First-principles data

According to r²SCAN, an O atom (bonded to 1 In, 1 Ga and 1 Zn at 1.82 to 2.16 Å) in amorphous phase of InGaZnO4 (3 K/ps quench) (defect-free, quenched sample 3) (remark: such values missed their lab check; a learned potential made the glass) has a ¹⁷O quadrupole coupling C_Q (eQV_zz/h) of -4.99 MHz and an asymmetry parameter η of the electric field gradient tensor of 0.77.